With r2SCAN+rVV10, we obtain for the (100) BiSc₄Te₃ surface (I4/mmm) a work function φ of 3.27 eV. With AMSET (on r2SCAN's bands), we obtain for 27R-CSi a μ_e in the photovoltaic cell of 1547.9 cm² V⁻¹ s⁻¹ and a hole mobility in the cell of 336.3 cm² V⁻¹ s⁻¹. Calculations on OSb₂Se₂ (C2/m) with r2SCAN+rVV10 yield an atomic volume of 24.0 A^3/atom. Calculations on the (101) Cu₃Mo₂O₉ surface (Pnma) with r2SCAN yield an ionization energy of 6.68 eV. With r2SCAN, we obtain for V₃W₂ (P4₂/mnm) a calculated E_g of 0.00 eV. With r2SCAN, we obtain for CoGaMg (Cmcm) a formation energy from the elements of -0.21 eV atom⁻¹. With r2SCAN+U+rVV10, we obtain for Cu3SiO4 (P4/n) a net magnetization of 0.00 μ_B/atom. With r2SCAN, we obtain for B₂CrIr₂Ti (P-62m) an atomic volume of 11.3 A^3/atom. Calculations on MnNiSi₂ (P2₁) with r2SCAN yield a D_calc of 6.26 g/cm^3, an energy above the lowest-energy combination of other phases of 32 meV atom⁻¹, an atomisation energy per atom of 4.68 eV atom⁻¹ and a D(E_F) of 0.18 per eV per atom. With r2SCAN, we obtain for the (10-17) CNTh₂ surface (R-3m) a work function φ of 2.23 eV. Calculations on the (105) surface of AgZn2AlS4 (I-4) with r2SCAN yield a surface energy γ of 0.66 J/m^2. With HSE06, we obtain for ordered Mg₀.₅Zn₀.₅TiO₃ (R3) a calculated minimum direct energy gap of 5.04 eV. Calculations on NbScSi (Pnma) with r2SCAN yield a bulk elastic modulus of 124 GPa. With r2SCAN, we obtain for Cu₃Zn (I4/mmm) a calculated E_g of 0.00 eV. Calculations on AsS₂Sb₂ (C2/m) with rev-vdW-DF2 yield a D_calc of 5.20 g/cm^3, an energy above the lowest-energy combination of other phases of -1 meV atom⁻¹ and a D(E_F) of 0.00 per eV per atom. When it is measured, the density is 5.21 g/cm³ (pääkkönenite, X-ray density). Calculations on F₁₉O₅V₆ (Cm) with r2SCAN+U+rVV10 yield a D_calc of 3.48 g/cm^3. Calculations on LaBi3Ni4O12 (P1) with r2SCAN (remark: the magnetic order is undecided) yield a maximum on-site magnetic moment of 1.35 μB, a magnetisation μ_0M of 0.21 T and an energy of the lowest non-ferromagnetic order relative to the ferromagnetic state of 0.0 meV per magnetic atom. Calculations on eta-carbide CCr₃Nb₃ with r2SCAN yield a rigidity modulus of 133 GPa and a Young's modulus E of 340 GPa. With r2SCAN, we obtain for In₂Y₃Zn (P4/mmm) a bulk elastic modulus of 64 GPa. With r2SCAN+rVV10, we obtain for Ge2TeS (P21/m) a net magnetization of 0.00 μ_B/atom. With r2SCAN+rVV10, we obtain for the (10-1) AlHO₄Si surface (P2₁/c) an ionization energy of 7.66 eV. With r2SCAN, we obtain for the (310) NV₈ surface (P4₂/mnm) a surface energy γ of 2.98 J/m^2. Calculations on the (10-10) Mg₃STe₂ surface (P3m1) with r2SCAN+rVV10 yield a surface energy γ of 0.59 J/m^2. Calculations on zinc-blende AlP (F-43m) with GW (G₀W₀@HSE06) yield a calculated E_g of 2.85 eV. When AlP (F-43m) is measured, the band gap is 2.45 eV (zincblende, 298 K, indirect).